Simulation summary

At the GGA-PBEsol level, the band of the antisymmetric Si-C stretch of CH3 bonded to Si (mixed with the skeletal bend at Si bonded to two C and two O; rock of CH3 bonded to Si; one mode per cell) at the reacting site after the step O-H* + SiMe3(OEt) → O-SiMe2(OEt)* + CH4 on amorphous SiO2 slab bearing 4.1 OH per square nanometer of surface (in-plane cell area of 1.5 nm²) (remark: not checked against measurements; one small patch, and a learned potential made the glass; the product may have lower forms; rough, from few k-points) shows a per-cell infrared absorption intensity summed over x and y in the surface plane of 140 km/mol.
At the rev-vdW-DF2 level, the band of the antisymmetric Ir-O stretch of O bonded to C and Ir (mixed with the C-C stretch of CH3 bonded to C; one mode per cell) at the reacting site after the step Si-H* + Ir(acac)3 → Si-Ir(acac)2* + Hacac on H-terminated Si(100)-(2×1) (one H per dimer atom) (in-plane cell area of 1.2 nm²) (remark: not checked against measurements; the product may have lower forms) shows an IR band intensity per simulation cell (electric field along the surface normal) of 0.1 km/mol.
According to rev-vdW-DF2, the band of the N-H stretch of hydrogen-bonded NH bonded to two Si (2 modes per cell) at the reacting site before the step O-H* + HfCl4 → O-HfCl3* + HCl on β-Si3N4(0001) covered with OH (6.0 nm⁻²) and NH (6.0 nm⁻²) (in-plane cell area of 1.5 nm²) (remark: not checked against measurements) has an IR band intensity per simulation cell (electric field along the surface normal) of 20 km/mol.
At the GGA-PBEsol level, the band of the Si-N stretch of N bonded to two C, Hf and Si (mixed with the symmetric Si-C stretch of CH3 bonded to Si; one mode per cell) at the reacting site after the step O-H* + SiMe2(NMe2)2 → O-SiMe2(NMe2)* + HNMe2 on HfO2(-111) (monoclinic, hydroxylated, terminal OH 2.3/nm², bridging OH 2.3/nm²) (in-plane cell area of 1.3 nm²) (remark: not checked against measurements; the product may have lower forms; rough, from few k-points) shows a per-cell infrared absorption intensity summed over x and y in the surface plane of 46 km/mol.